We ran GGA-PBEsol on the band of the skeletal bend at N bonded to two C and Hf (mixed with the rock of CH3 bonded to C; the highest in wavenumber of 3 such; one mode per cell) at the reacting site after the step O-H* + Hf(NEt2)4 → O-Hf(NEt2)3* + HNEt2 on α-cristobalite SiO<sub>2</sub>(101) surface with 4.9 single silanol groups per nm² (cell covering 1.6 square nanometres) (remark: not checked against measurements; the product may have lower forms; rough, from few k-points) and found that its in-plane infrared intensity I<sub>x</sub> + I<sub>y</sub> per cell is 39 km/mol.